| compound | symmetry | theory | shear modulus G [GPa] |
|---|---|---|---|
| TiAsTe | #71 | r2SCAN | 70 |